Calculated properties

- WTiMo2Te8 in P-6m2, P substituting for Te (site 1 of 4), 1 in 24: LDA DOS within ~0.4 eV of E_F 0.344 states/eV per atom
- VSnS₄ in Pmn2₁, no. 31, sheet, number of layers: 1: r2SCAN+D3(BJ) (remark: doubtful: the gap is so narrow that the bands may be crossed or inverted) theoretical VBM–CBM gap 0.08 eV